First-principles data

[r²SCAN] L12 ZrIr3 [Pm-3m]: net magnetic moment = 0.0 μB per atom
[r2SCAN+rVV10] orthorhombic ThTe3 [Cmcm, No. 63]: net magnetic moment = 0.0 μB per atom
[r2SCAN+rVV10] rhombohedral BaTeSe6 [R-3, No. 148]: net magnetic moment = 0.0 μB per atom
[r²SCAN] orthorhombic In2KF7 [Cmmm, No. 65]: net magnetic moment = 0.0 μB per atom
[r²SCAN] Hf2GaSbPo2 [P-4m2]: net magnetic moment = 0.0 μB per atom
[r2SCAN+rVV10] tetragonal InCaTe2 [I4_1/amd, No. 141]: net magnetic moment = 0.0 μB per atom
[r²SCAN] tetragonal RuSc2Lu [I-42m, No. 121] (remark: the magnetic order is undecided): net magnetic moment = 0.1 μB per atom
[r²SCAN] rhombohedral IrRh3YLi [R3m, No. 160] (remark: the magnetic order is undecided): net magnetic moment = 0.1 μB per atom
[r²SCAN] monoclinic ZnSrSi2O6 [C2/c, No. 15]: net magnetic moment = 0.0 μB per atom
[r²SCAN] rhombohedral Bi2PbPt3Cs [R-3m, No. 166] (remark: the magnetic order is undecided): net magnetic moment = 0.1 μB per atom
[r2SCAN+rVV10] rhombohedral Ga [R-3m, No. 166]: net magnetic moment = 0.0 μB per atom
[r2SCAN+rVV10] monoclinic HgYRbS3 [P2_1/m, No. 11]: net magnetic moment = 0.0 μB per atom